{"formula": "AlNaGe2Se2", "sg": "#160", "xc": "r²SCAN+rVV10", "remark": "the crystal is unstable", "energy to give off solid Se [eV per Se atom]": 0.15}
{"formula": "TaBF8", "sg": "#4", "xc": "r²SCAN+rVV10", "volume [Å³/atom]": 12.8}
{"formula": "HfSi2N4", "sg": "#62", "xc": "r2SCAN", "magnetic moment [μB/atom]": 0.00}
{"formula": "CeNi", "sg": "Fd-3m", "case": "no spin", "xc": "r2SCAN", "volume [Å³/atom]": 19.0}
{"formula": "Nb5Ru4B", "sg": "I4/mmm", "xc": "r2SCAN", "density [g/cm³]": 9.54, "energy above competing phases [meV/atom]": 105, "cohesive energy [eV/atom]": 6.67, "states at Fermi level [per eV per atom]": 0.57}
{"formula": "Al2O3", "sg": "#9", "xc": "r2SCAN", "magnetic moment [μB/atom]": 0.00}
{"formula": "Al3Cr3C", "sg": "#227", "xc": "PBEsol", "bulk modulus [GPa]": 192}
{"formula": "Tl4Sb4TeS7", "sg": "#160", "xc": "G0W0 with spin-orbit coupling", "calculated band gap [eV]": 0.86}
{"formula": "cubic Hf3N4", "sg": "#220", "case": "NM calculation", "measured": "Hf3N4 (cubic (c-Hf3N4), I-43d): band gap 1.8 eV", "xc": "r2SCAN", "calculated band gap [eV]": 1.35}
{"formula": "CdNaAs", "sg": "#62", "xc": "the RPA on a second structure type (on r²SCAN's orbitals)", "relative energy of the half-Heusler form by the RPA [meV per atom]": 45}
{"formula": "Mn3YB2", "sg": "#191", "case": "(0001) face", "xc": "r2SCAN", "surface energy [J/m2]": 2.31}
{"formula": "Ra2Ge", "sg": "Fm-3m", "case": "(331) surface", "xc": "r2SCAN", "work function [eV]": 2.20}
{"formula": "W2ZrO7", "sg": "#186", "xc": "r²SCAN+rVV10", "volume [Å³/atom]": 14.1}
{"formula": "Cu2K3O5", "sg": "#65", "case": "(201) face", "xc": "r²SCAN+U", "surface energy [J/m2]": 0.31}
{"formula": "BaMo2P4O14", "sg": "#15", "xc": "r²SCAN+U", "remark": "the magnetic order is undecided", "magnetic moment [μB/atom]": 0.14}
{"formula": "V3ScSr4O12", "sg": "#229", "xc": "r2SCAN", "remark": "the magnetic order is undecided", "magnetic moment [μB/atom]": 0.00}